Within r2SCAN, Co-doped Σ9 (114)[1-10] symmetric tilt grain boundary of fcc Rh (solute on the Rh site 0.7 Å away from the interface plane, boundary area of 1.23 nm² per solute atom) (remark: this method missed its lab check) is found to have an E_seg vs. substitutional solute in bulk Rh (E_seg < 0: segregation favored) of -0.17 eV.